r²SCAN gives orthorhombic TlCuHfS₃ (space group Cmcm, #63) an electronic part of the relative permittivity (ε_el) of 8.73, a lowest Γ-point optical vibrational wavenumber of 29 cm⁻¹ and an ω_max(Γ) with LO–TO splitting of 347 cm⁻¹.
r2SCAN+rVV10, from the Fermi surface predicts that LiCu2Sn (space group P63/mmc) has an average plasma frequency of 6.09 eV.